| Formula | Space group | Case | Functional | Vd |
|---|---|---|---|---|
| TaBO4 | I41/amd | gap: HSE06, wavelength: 589, thickness: 500 | an independent-particle absorption spectrum (r2SCAN, shifted to HSE06's gap) | 40.3 |
| Ca3TeO6 | P21/c | gap: HSE06, wavelength: 589, thickness: 500 | an independent-particle absorption spectrum (r2SCAN, shifted to HSE06's gap) | 50.7 |
| CdSO4 | Cmcm | gap: HSE06, wavelength: 589, thickness: 500 | an independent-particle absorption spectrum (r2SCAN, shifted to HSE06's gap) | 67.6 |